a-SiO<sub>2</sub> terminated by OH at an areal density of 4.1 nm⁻², band of the symmetric C-H stretch of CH2 bonded to C and N (one mode per cell) at the reacting site after the step (O)2Hf(NEtMe)2* + H2O → (O)2Hf(NEtMe)(OH)* + HNEtMe (earlier: Hf(NEtMe)4 binds at O-H and loses NEtMe as HNEtMe, then the grafted group loses NEtMe as HNEtMe to another O-H), 1.5 nm² supercell; DFT-PBEsol (remark: one small patch, and a learned potential made the glass; the product may have lower forms); average interatomic distance in the bonds that stretch 1.110 Å